First-principles data

crystal, system, functional, remark, Bader charge of I (ground state) [e], "Bader charge of I (with the core hole, counting its charge) [e]", adsorbate's gain of Bader electrons with the core hole (which overstates the charge transfer)
p(2×2) asymmetric-dimer reconstruction of clean Si(100), "I atom (in I2Si; bonded to Si, and to Si of the surface; one of 2 alike) of reacted SiI4 (split into I2Si (on Si) and 2 × I (on Si)), 0.85 nm⁻² coverage", r2SCAN on r2SCAN+rVV10 geometries, other products may be lower, -0.38, 0.10, 0.38